Computed values

At the r2SCAN meta-GGA level, cubic perovskite barium germanate (Pm-3m, No. 221) shows an average QTAIM atomic volume of Ba of 19.2 Å^3, an average QTAIM atomic volume of Ge of 6.6 Å^3 and an average QTAIM atomic volume of O of 11.4 Å^3.

At the r2SCAN meta-GGA level, InGaSn (Fmmm) shows an average QTAIM atomic volume of In of 25.2 Å^3, an average QTAIM atomic volume of Ga of 19.9 Å^3 and an average QTAIM atomic volume of Sn of 27.4 Å^3.

According to r²SCAN+U, Zn2Fe(PO4)2·4H2O (P21/c) has an average QTAIM atomic volume of Zn of 10.4 Å^3, an average QTAIM atomic volume of Fe of 9.8 Å^3, an average QTAIM atomic volume of H of 1.8 Å^3, an average QTAIM atomic volume of P of 2.8 Å^3 and an average QTAIM atomic volume of O of 15.5 Å^3.

According to r²SCAN+rVV10, C₆H₅HgN₅S₂ (C2/c, No. 15) has an average QTAIM atomic volume of Hg of 22.7 Å^3, an average QTAIM atomic volume of C of 9.6 Å^3, an average QTAIM atomic volume of N of 17.7 Å^3, an average QTAIM atomic volume of H of 5.0 Å^3 and an average QTAIM atomic volume of S of 28.3 Å^3.